First-principles data

At the transition-state theory on r2SCAN+rVV10 level, bis(ethylcyclopentadienyl)ruthenium adsorbed on a full inhibitor layer of aniline (bound by aniline → C6H6N* + ½ H2; 1.9 per nm²) on bare ruthenium(0001) (10 Pa gas pressure, 1.57 nm² cell) (remark: not checked against measurements; with estimated vibrations) shows a log10(θ) at adsorption-desorption equilibrium for the intact molecule, 250 °C, reactions ignored of -5.2. According to transition-state theory on rev-vdW-DF2//r2SCAN+rVV10, methoxytrimethylsilane adsorbed on amorphous HfO2 with 6.7 OH per 100 Å² of surface (10 Pa gas pressure, 1.19 nm² cell) (remark: not checked against measurements; one patch of a glass that a learned potential made) has a log10(θ) at adsorption-desorption equilibrium for the intact molecule, 250 °C, reactions ignored of -5.5. According to transition-state theory on r2SCAN+rVV10, trichloro(cyclopentadienyl)hafnium adsorbed on a full inhibitor layer of acetylacetone (enol) (bound by Hacac → C5H7O2* + ½ H2; 2.7 per nm²) on bare tungsten(110) (10 Pa gas pressure, 1.48 nm² cell) (remark: not checked against measurements; with estimated vibrations) has a log10(θ) at adsorption-desorption equilibrium for the intact molecule, 250 °C, reactions ignored of -9.3. According to transition-state theory on rev-vdW-DF2//r2SCAN+rVV10, butylamine adsorbed on bare molybdenum(110) (10 Pa gas pressure, 1.12 nm² cell) (remark: this method missed its lab check on desorption) has a log10(θ) at adsorption-desorption equilibrium for the intact molecule, 250 °C, reactions ignored of -0.2. According to transition-state theory on optB88-vdW//r2SCAN+rVV10, bis(ethylbenzene)molybdenum adsorbed on a full inhibitor layer of trimethoxy(propyl)silane (bound by Si(nPr)(OMe)3 → SiC5H13O2* + CH3O*; 1.7 per nm²) on clean (100) surface of TiN (10 Pa gas pressure, 1.78 nm² cell) (remark: not checked against measurements; with estimated vibrations) has a log10(θ) at adsorption-desorption equilibrium for the intact molecule, 250 °C, reactions ignored of -7.3. At the transition-state theory on optB88-vdW//r2SCAN+rVV10 level, HfCl4 adsorbed on a full inhibitor layer of (dimethylamino)trimethylsilane (bound by SiMe3(NMe2) + H* → SiC3H9* + C2H7N; 0.7 per nm²) on methylated amorphous SiO2 (a model of SiOCH), with 2.8 Si-CH3 and 1.4 OH per nm² (1.45 nm² cell, gas at 10 Pa) (remark: not checked against measurements; one patch of a glass that a learned potential made; the slab may have a lower form; with estimated vibrations) shows a log10(θ) at adsorption-desorption equilibrium for the intact molecule, 250 °C, reactions ignored of -7.5. At the transition-state theory on r2SCAN+rVV10 level, bis(ethylcyclopentadienyl)ruthenium adsorbed on a full inhibitor layer of acetylacetone (enol) (bound by Hacac + OH* → C5H7O2* + H2O; 3.6 per nm²) on amorphous Al2O3 with 7.2 OH per 100 Å² of surface (10 Pa gas pressure, 1.11 nm² cell) (remark: not checked against measurements; crowded by its periodic images; one patch of a glass that a learned potential made; the slab has a lower form; with estimated vibrations) shows a log10(θ) at adsorption-desorption equilibrium for the intact molecule, 250 °C, reactions ignored of -8.3. At the transition-state theory on HSE06-D3(BJ)//r2SCAN+rVV10 level, Mo(CO)6 adsorbed on a full inhibitor layer of 1,2,4-triazole (bound by triazole + NH2* → C2H2N3* + NH3; 3.4 per nm²) on amorphous Si3N4 with 4.3 NH2 and 4.3 NH per nm² (1.16 nm² cell, gas at 10 Pa) (remark: not checked against measurements; one patch of a glass that a learned potential made; the slab has a lower form; with estimated vibrations) shows a log10(θ) at adsorption-desorption equilibrium for the intact molecule, 250 °C, reactions ignored of -6.8. At the transition-state theory on HSE06-D3(BJ)//r2SCAN+rVV10 level, H2 adsorbed on hydroxylated monoclinic ZrO2(-111), with 4.5 bridging OH per nm², carrying the product of O-H* + MoO2Cl2 → O-MoO2Cl* + HCl (10 Pa gas pressure, 1.33 nm² cell) (remark: not checked against measurements; the precursor's own reaction is doubtful) shows a log10(θ) at adsorption-desorption equilibrium for the intact molecule, 250 °C, reactions ignored of -7.8. At the transition-state theory on optB88-vdW//r2SCAN+rVV10 level, bis(cyclopentadienyl)dihydridomolybdenum adsorbed on amorphous TiO2 with 4.1 OH per nm² (1.46 nm² cell, gas at 10 Pa) (remark: not checked against measurements; one patch of a glass that a learned potential made) shows a log10(θ) at adsorption-desorption equilibrium for the intact molecule, 250 °C, reactions ignored of -0.2. According to transition-state theory on rev-vdW-DF2//r2SCAN+rVV10, tricarbonyl(trimethylenemethane)ruthenium adsorbed on a full inhibitor layer of acetylacetone (enol) (bound by Hacac → C5H7O2* + H*; 2.6 per nm²), less one molecule per cell, on clean C54-TiSi2(001) (10 Pa gas pressure, 1.57 nm² cell) (remark: not checked against measurements; the slab has a lower form; with estimated vibrations) has a log10(θ) at adsorption-desorption equilibrium for the intact molecule, 250 °C, reactions ignored of -1.1. According to transition-state theory on optB88-vdW//r2SCAN+rVV10, H2 adsorbed on Cu2O(100) with 5.6 bridging OH per nm² (a model of copper's native oxide), carrying the product of Mo(CO)6 → Mo(CO)5* + CO (10 Pa gas pressure, 1.43 nm² cell) (remark: not checked against measurements) has a log10(θ) at adsorption-desorption equilibrium for the intact molecule, 250 °C, reactions ignored of -6.7. According to transition-state theory on rev-vdW-DF2//r2SCAN+rVV10, HfCl4 adsorbed on a full inhibitor layer of (dimethylamino)trimethylsilane (bound by SiMe3(NMe2) + H* → SiC3H9* + C2H7N; 3.9 per nm²) on amorphous Ta2O5 with 4.7 OH per 100 Å² of surface (10 Pa gas pressure, 1.27 nm² cell) (remark: not checked against measurements; one patch of a glass that a learned potential made; the slab has a lower form; with estimated vibrations) has a log10(θ) at adsorption-desorption equilibrium for the intact molecule, 250 °C, reactions ignored of -9.6. According to transition-state theory on ωB97M-V//r2SCAN+rVV10, SiH3Cl adsorbed on H/Si(110) (1 H on each first-layer Si) (10 Pa gas pressure, 1.25 nm² cell) (remark: not checked against measurements) has a log10(θ) at adsorption-desorption equilibrium for the intact molecule, 250 °C, reactions ignored of -8.8. According to transition-state theory on r2SCAN+rVV10, dimethylbis(methylcyclopentadienyl)hafnium adsorbed on AlN(0001) with a mixed 3:1 NH2:NH3 termination, one group on every top Al atom (10 Pa gas pressure, 1.00 nm² cell) (remark: not checked against measurements; the polar slab has an unscreened field) has a log10(θ) at adsorption-desorption equilibrium for the intact molecule, 250 °C, reactions ignored of -7.3. According to transition-state theory on r2SCAN+rVV10, (cyclopentadienyl)tris(dimethylamido)hafnium adsorbed on a full inhibitor layer of iodoethane (bound by EtI → C2H5* + I*; 2.7 per nm²), less one molecule per cell, on bare Cu(111) (1.48 nm² cell, gas at 10 Pa) (remark: not checked against measurements; with estimated vibrations) has a log10(θ) at adsorption-desorption equilibrium for the intact molecule, 250 °C, reactions ignored of -4.7.